DFT results

With ωB97M-V//ωB97X-D3(BJ), we obtain for the gas-phase dissociation SnF4(NCMe) → SnF3(NCMe) + F (NCMe: acetonitrile) (remark: not checked against measurements) a dissociation energy at 0 K of 4.75 eV.
With HSE06 on r2SCAN geometries, we obtain for a Zn atom (bonded to 5 O; to 6 O without the defect; 2.48 Å from the defect) at interstitial H (charge +1; as a hydroxyl; nearest metals Zn at 2.5 Å, In at 2.7 Å, In at 2.7 Å, In at 2.7 Å and Zn at 2.9 Å) in amorphous InGaZnO_x (In/Ga/Zn molar ratio 2/1/3) (remark: such values missed their lab check; a learned potential made the glass; includes a lasting rearrangement of the glass) a ⁶⁷Zn NQCC (C_Q) of 25.4 MHz.
Calculations on the gas-phase reaction P(NH2)2⁻ → P(NH2) + NH2⁻ with ωB97M-V//ωB97X-D3(BJ) (remark: not checked against measurements; a ground state's spin is unsure) yield an energy of dissociation at 0 K of 3.04 eV.
Calculations on gaseous YMe (name: methylyttrium) with r2SCAN-D4//ωB97X-D3(BJ) (remark: not checked against measurements) yield an ionization energy without geometry relaxation of 5.78 eV and an adiabatic ionization energy of 5.80 eV.
Calculations on layered perovskite Sr3Ti2O7 (Ruddlesden-Popper type) with Zr occupying 1 of the Ti sites in every 2 formula units (zero-stress equilibrium geometry, C2 symmetry) with DD-PBE0 on r2SCAN+rVV10 geometries (remark: not checked against measurements) yield a theoretical band gap of 3.77 eV.
Calculations on the surface reaction SiI3OCH(CH2N(CH3)2)(CH3)(ads) → SiI2OCH(CH2N(CH3)2)(CH3)(ads) + I(ads) on NiSi2(111) with Si termination with optB88-vdW//rev-vdW-DF2 (remark: not checked against measurements) yield a reaction energy with each species adsorbed separately of -1.19 eV.
With rev-vdW-DF2, we obtain for P at a subsurface interstitial site of Al-terminated RuAl(100) (1.4 P nm⁻², minimum-energy site for 2.15 Å ≤ depth ≤ 4.3 Å) (remark: metastable, as a structure with a displaced host atom lies over 1 eV lower) a Δr_max (host atoms) of 0.81 Å and a host-lattice strain energy of 3.70 eV.
With HSE06, we obtain for a missing O atom in hexagonal lanthanum oxide (P-3m1) (charge -2, spin 1, on the O site with 4 La at a mean 2.39 Å, about C3v symmetry, nucleus: O with 4 La at 2.34 to 2.43 Å, 4.64 Å from the atom with the most spin, mean of 3 alike) a ¹⁷O isotropic hyperfine coupling constant of -0.77 MHz, an anisotropic part b of the ¹⁷O hyperfine interaction (A∥ = a_iso + 2b) of -0.92 MHz, a quadrupolar coupling constant χ of oxygen-17 of -0.62 MHz, a η_EFG of 0.87, a site spin magnetisation (Voronoi-cell integration) of 0.033 electrons and a site-projected net spin of p character (PAW sphere) of 0.008 electrons.
Calculations on the gas-phase dissociation MnI3 → MnI2 + I with ωB97M-V//ωB97X-D3(BJ) (remark: not checked against measurements; spin-contaminated) yield a dissociation energy at 0 K of 0.72 eV.
With r2SCAN on HSE06 geometries, we obtain for the B-F pair (B_Si–F_O) in α-quartz silica (charge -1, spin 1/2, about C1 symmetry, nucleus: B with 3 O at 1.43 to 1.44 Å and 1 F at 1.48 Å, part of the defect, 3.45 Å from the atom with the most spin) (remark: this charge is never the stable one; in a test radical the isotropic part was over 25% off the all-electron value) an isotropic ¹¹B hyperfine coupling constant of 5.53 MHz and a dipolar hyperfine coupling T of ¹¹B (A∥ = a_iso + 2T) of 1.50 MHz.
With RPBE//rev-vdW-DF2, we obtain for the reaction Al(CH3CH(CH2)CH3)(iPr-amd)* → Al(iPr-amd)* + CH3CH(CH2)CH3* on Al/Co-terminated CoAl(110) (iPr-amd: N,N'-diisopropylacetamidinate) (remark: this method puts whole depositions too far uphill) a reaction energy with each species adsorbed separately of -0.74 eV.
With PBEsol, we obtain for gadolinium-doped HfO2 in the polar Pca2_1 phase, Gd on 6.25% of cation sites with compensating V_O on 1.56% of O sites ((001) film, -1% biaxial strain, one Hf30Gd2O63 SQS) (remark: not checked against measurements) a lattice parameter a of 5.194 Å, a cell parameter b of 4.986 Å and a unit-cell parameter c of 5.109 Å.
With HSE06 (partly with r2SCAN force constants) + T-matrix and Boltzmann transport, we obtain for a H interstitial defect in silicon-I (charge -1, defect conc. 1E20 cm-3, w/o free-carrier scattering) (remark: the same calculation in r2SCAN missed its lab check on dopants that give free carriers; from a small supercell, whose images affect the defect strongly) a phononic thermal conductivity k_ph at 200 K of 215 W/(m K), a phononic thermal conductivity k_ph at 400 K of 95.0 W/(m K) and a phononic thermal conductivity k_ph at 600 K of 61.8 W/(m K).
With r2SCAN, we obtain for interstitial H in amorphous In-Zn-O with an In/Zn atomic ratio of 1/1 (-1 charge state, H–Zn and H–In bond lengths 1.66 and 1.88 Å, shortest H···O distance 2.62 Å) (remark: a learned potential made the glass; this method's wavenumbers just missed their lab check) a frequency of the highest harmonic H mode of 1600 cm⁻¹ and a H Bader charge of -0.43 e.
With r2SCAN, we obtain for a Ga atom (bonded to 4 O; 3.82 Å from the defect) at an O vacancy holding one H (charge +1; as H on metal; the missing O was bonded to 4 Ga; nearest metals Ga at 1.8 Å, Ga at 2.1 Å, Ga at 2.2 Å, Ga at 2.3 Å and Ga at 3.4 Å) in amorphous Ga2O3 (remark: such values missed their lab check; a learned potential made the glass) a ⁷¹Ga QCC (C_Q) of 23.8 MHz and a quadrupolar asymmetry of 0.76.
With r2SCAN-D4/SMD//B3LYP-D4 with no outer waters, we obtain for the aqueous-phase complex formation step [Au(H2O)2]⁺ + Cl⁻ ⇄ [AuCl(H2O)] + H2O (remark: the same calculation in ωB97M-V/SMD missed its lab check; the method's mean absolute error on like measurements is 8.8 log units) a log stability constant (log₁₀ K) at 25 °C of 19.7.